Simulation summary

Formula  Space group  Theory  Result
monoclinic AlTa(PO4)2(SO4)  Cc  hybrid DFT (HSE06)  calculated minimum direct energy gap 5.16 eV; calculated Eg (with SOC) 5.11 eV; calculated spin-orbit-corrected direct band-gap energy 5.11 eV
trigonal ordered Sr0.5Ca0.5CuZn  P-3m1  DFT (r2SCAN)  first-neighbor distance r(Cu–Zn) 2.49 Å; first-neighbor distance r(Ca–Cu) 3.11 Å; first-neighbor distance r(Sr–Zn) 3.34 Å
triclinic C10H8N2S  P-1  r²SCAN+rVV10 shifted to the HSE06 gap  photon energy hν at the 1 per micron onset of direct absorption 4.19 eV; calculated onset–gap separation (E_onset − E_gap) 0.17 eV; photon energy hν at the 10 per micron onset of direct absorption 4.20 eV; absorption coefficient at 589 nm from direct transitions 0.00 per μm; ideal solar cell efficiency for a 0.5 μm thick absorber with direct absorption only 0.0 %
monoclinic AgSbCl4  C2/c  r²SCAN+SOC  magnitude of the valence-band spin splitting 0.00 meV; linear-in-k valence-band spin-splitting parameter 0.00 eV Å; CB spin splitting 0.00 meV; linear spin-splitting coefficient of the conduction band 0.00 eV Å
orthorhombic Fe7Co  Immm  DFT (r2SCAN)  net magnetization 2.55 T; electron spin polarisation at εF -57 %
NpSnBr6  P-31c  r²SCAN+U  mean atomic volume 35.2 Å³ per atom
Mg14BiSb  P-6m2  DFT (r2SCAN)  interband contribution to ε2 at 3 eV 6.5; interband contribution to ε2 at 5 eV 1.4
cubic InPuF6  Fm-3m  r²SCAN+U  first-neighbor distance r(In–F) 2.08 Å; first-neighbor distance r(Pu–F) 2.29 Å